When tetragonal GdSF (P4/nmm, #129) is calculated with SevenNet-l3i5+D3(BJ) (machine-learned potential), the enthalpy of formation is -3.16 eV/atom.
When tetragonal SrAg₂S₂ (I4/mmm, #139) is calculated with MS1, the CBM effective mass is 0.20 m₀.
We ran PBEsol on orthorhombic ordered Sn₀.₂₅Si₀.₇₅O₂ (Pmmm, #47) and found that its bulk modulus B0 is 260 GPa.
We ran r²SCAN on orthorhombic CaZn₄Se₄Te (Imm2, #44) ([100]–[010] shear strain: +3%) (remark: without LO-TO splitting) and found that its highest phonon wavenumber at q = 0 (without LO–TO splitting) is 278 cm-1.